First-principles data

compound, symmetry, system, theory, result
FeCoPd₂AsP, "I2₁2₁2₁, #24", -, r2SCAN, mean nearest-neighbour (NN) distance of arsenic for a coordination number of 5 2.308 Å
BaBAsO₅, "P3₁21, #152", "point defect Bᵢ⁰, 24-atom supercell", WC, cell spin magnetic moment 1 μB; largest local magnetic moment (spin contribution) 0.343 μB
CsRbTl2I4, P2/m, "neutral Cs-on-Rb antisite, 32-atom cell", r2SCAN, average outward displacement of the defect's nearest neighbors 0.097 Å; largest displacement magnitude among host-lattice atoms 0.105 Å
Ta₅W₄Cu, "P4/mmm, #123", "(110) facet, 6.8 Å slab", LDA, vacuum work function 4.7 eV